PBE predicts that a V_Cd (q = 0) center (11-fold site) in gamma-brass Au5Cd8 (supercell of 26 atoms) has a mean outward shift of the defect site's first shell of neighbours of -0.147 Å and a largest shift of a host atom of 0.488 Å.
r2SCAN gives a neutral O vacancy (next to 4 La) in La2Sn2O7 in Fd-3m (44-atom cell) a mean outward shift of the defect site's first shell of neighbours of -0.005 Å and a largest shift of a host atom of 0.023 Å.
PBEsol gives a Pt_Si (q = 0) center in tetragonal PtPdSi in #119 (supercell of 24 atoms) a mean outward shift of the defect site's first shell of neighbours of 0.120 Å and a largest shift of a host atom of 0.128 Å.
r2SCAN predicts that a neutral Hf-on-Ti antisite in HfTiN2 in Pmmn (32-atom cell) has a mean outward shift of the defect site's first shell of neighbours of 0.015 Å and a largest shift of a host atom of 0.042 Å.
r2SCAN predicts that a V_La (q = 0) center in FeB-type LaSi (supercell of 32 atoms) has a mean outward shift of the defect site's first shell of neighbours of 0.046 Å and a largest shift of a host atom of 0.106 Å.
PBE gives a V_Nb (q = 0) center in rhombohedral Zr3NbC4 in #166 (supercell of 32 atoms) a mean outward shift of the defect site's first shell of neighbours of 0.087 Å and a largest shift of a host atom of 0.092 Å.
PBE predicts that a V_Si (q = 0) center in monoclinic ordered MgGe0.5Si0.5N2 in #7 (supercell of 32 atoms) has a mean outward shift of the defect site's first shell of neighbours of 0.325 Å and a largest shift of a host atom of 0.397 Å.
PBEsol gives a neutral Sn-on-Si antisite (next to 2 Ge, 1 Si and 1 Sn) in SnSi2Ge3 in Cm (36-atom cell) a mean outward shift of the defect site's first shell of neighbours of 0.163 Å and a largest shift of a host atom of 0.173 Å.
PBEsol gives a Ga_Al (q = 0) center in rhombohedral GaAlO3 in #161 (supercell of 40 atoms) a mean outward shift of the defect site's first shell of neighbours of 0.051 Å and a largest shift of a host atom of 0.062 Å.
r2SCAN predicts that a Ca_Mo (q = 0) center (site 2 of 2) in tetragonal CaPbMo2O8 in #82 (supercell of 24 atoms) has a mean outward shift of the defect site's first shell of neighbours of 0.451 Å and a largest shift of a host atom of 0.562 Å.
PBE gives a neutral O vacancy (site 4 of 5) in MgZn4O5 in R3m (30-atom cell) a mean outward shift of the defect site's first shell of neighbours of -0.180 Å and a largest shift of a host atom of 0.250 Å.
PBE gives a V_Si (q = 0) center (site 3 of 13) in rhombohedral GeSi13 in #160 (supercell of 42 atoms) a mean outward shift of the defect site's first shell of neighbours of -0.258 Å and a largest shift of a host atom of 0.560 Å.
PBEsol gives a V_Si (q = 0) center (site 2 of 2) in monoclinic GeSi2N4 in #11 (supercell of 28 atoms) a mean outward shift of the defect site's first shell of neighbours of 0.101 Å and a largest shift of a host atom of 0.191 Å.
r2SCAN predicts that a neutral O vacancy (next to 1 Mg, 1 Si and 2 Zn) in MgZnSiO4 in Imma (28-atom cell) has a mean outward shift of the defect site's first shell of neighbours of -0.129 Å and a largest shift of a host atom of 0.273 Å.
r2SCAN predicts that a neutral Te vacancy in AgSbTe2 in R-3m (28-atom cell) has a mean outward shift of the defect site's first shell of neighbours of -0.135 Å and a largest shift of a host atom of 0.302 Å.
PBE predicts that a S_Au (q = 0) center in orthorhombic LiAuS in #70 (supercell of 24 atoms) has a mean outward shift of the defect site's first shell of neighbours of 0.190 Å and a largest shift of a host atom of 1.068 Å.